Calculated properties

compound, case, functional, remark, reaction barrier measured from the adsorbed initial state [eV], transition state energy E_TS referenced to the free reactants [eV], energy barrier for the reverse reaction [eV], largest energy rise from any state to a later one on the reaction profile (overall barrier) [eV]
amorphous SiO₂ with an areal fluorine density of 4.1 atoms/nm², "etch step (*O)3SiF + HF(g) → (*O)2SiF2 + *OH (HF breaking the Si-O back bond), 1.45 nm² slab cell, reaction at the Si with starting bonds of 1.56 Å to F and 1.61, 1.62 and 1.64 Å to O, of which the 1.64 Å one is cleaved", HSE06-D3(BJ)//r²SCAN+rVV10 with a CCSD(T) cluster correction, "r2SCAN+rVV10 missed its lab check on barriers; one patch of a glass that a learned potential made; one site of one small amorphous model; the surface is metastable, as it has a lower form", 1.40, 1.16, 2.34, 1.40